Calculated properties

- Hf2InAl in I-4m2: DFT-PBEsol volume 19.9 Å³ per atom
- GaAl$_{2}$N$_{3}$ in I4/mmm, at 10 GPa: DFT (r2SCAN) lowest optical phonon at the zone centre (negative if imaginary) 215.7 cm⁻¹, mean lattice thermal conductivity at 300 K 40.64 W/(m K), lattice thermal conductivity across the c axis at 300 K 45.92 W/(m K), mean lattice thermal conductivity at 300 K with a single isotope of each element 41.07 W/(m K)
- Zr$_{2}$GeC in R3m: DFT-PBEsol elastic constant C13 97.45 GPa, elastic constant C33 274.8 GPa, elastic constant C44 97.52 GPa, Poisson's ratio (Hill average) 0.242, longitudinal speed of sound in a polycrystal 6.354 km/s, transverse speed of sound in a polycrystal 3.705 km/s
- cubic perovskite BaMoO3 in Pm-3m: LAK volume 13.7 Å³ per atom
- ordered Cd$_{0.6}$Hg$_{0.4}$Se in R3m, -1% biaxial strain in the (10-10) plane: DFT (r2SCAN) lattice constant c 52.66 Å, density 6.518 g/cm³, mean distance to the nearest neighbour 2.652 Å, shortest distance from Hg to its first shell of neighbours 2.665 Å, longest distance from Hg to its first shell of neighbours 2.668 Å, strain normal to the (10-10) plane 1.121 %
- ordered Mg$_{0.4}$Cd$_{0.2}$Zn$_{0.4}$Te in R3m: PET-OMat-S (machine-learned potential) volume 32.9 Å³ per atom
- LiCuIn$_{2}$TeSe$_{3}$ in Cm: SCAN (remark: doubtful: it includes the strain energy of another functional's geometry) energy of mixing from LiCuIn2Te4 and LiCuIn2Se4 in the I-42m structure 8.186 meV/atom
- Mo$_{3}$Ru$_{2}$Ni in P$\bar{6}$m2: DFT-PBEsol density of states within about 0.2 eV of the Fermi level 0.852 states/eV per atom, shear modulus (Hill average) 110.5 GPa, Young's modulus (Hill average) 293.4 GPa, elastic constant C11 421.7 GPa, elastic constant C12 242.6 GPa, elastic constant C13 178.8 GPa
- Ti$_{2}$Nb$_{2}$N$_{3}$ in C2/m: MACE-MPA-0 (machine-learned potential) shear modulus (Hill average) 116.2 GPa, Young's modulus (Hill average) 300.9 GPa, Poisson's ratio (Hill average) 0.295, longitudinal speed of sound in a polycrystal 7.681 km/s, transverse speed of sound in a polycrystal 4.141 km/s, elastic Debye temperature 612.7 K
- CaMgPd$_{2}$Si$_{2}$ in P$\bar{3}$m1, on the lattice of CaMgPd2Ga2: MS2 calculated band gap 0.00 eV
- Sr3Sc2O5S in P4/mmm, +2.25% biaxial strain in the (001) plane: AM05 volume 16.5 Å³ per atom
- TiSn$_{3}$Se$_{8}$ in P2/m, +2.4% uniaxial strain along [100]: rev-vdW-DF2 density of states within about 0.4 eV of the Fermi level 0.342 states/eV per atom, energy relative to the unstrained cell 3.647 meV/atom, uniaxial stress, positive in tension 1.887 GPa